HI* dissociation into H* and I* on CH2CHCHCH2-covered Ru(0001) (CH2CHCHCH2 coverage 2.0 nm⁻²), cell cross-section 1.02 nm^2 by rev-vdW-DF2 (remark: this method missed its lab check on clean surfaces' barriers; any barrier to entering the layer is left out) -> energy of the transition state relative to the gas-phase reactant -0.58 eV
the reaction HCOOH* → HCO* + OH* on Mo(110) precovered with 3.6 PF3 per nm², 1.12 nm² cell by RPBE//rev-vdW-DF2 (remark: any barrier to entering the layer is left out) -> energy of the transition state relative to the gas-phase reactant -0.48 eV
reaction N2H4* → 2 NH2* on Rh(111) precovered with 1.3 hfac per nm², 1.57 nm² cell, hfac: hexafluoroacetylacetonate by optB88-vdW//rev-vdW-DF2 (remark: the same calculation in rev-vdW-DF2 missed its lab check on clean surfaces' barriers; any barrier to entering the layer is left out) -> energy of the transition state relative to the gas-phase reactant -1.61 eV
reaction Ir(EtCp)(chd)* → Ir(cyclo[CH2CHCHCHCHCH])(EtCp)* + H* on Ir(211) precovered with 7.7 CO per nm², 1.82 nm² cell, chd: 1,3-cyclohexadiene by RPBE//rev-vdW-DF2 -> energy of the transition state relative to the gas-phase reactant 3.40 eV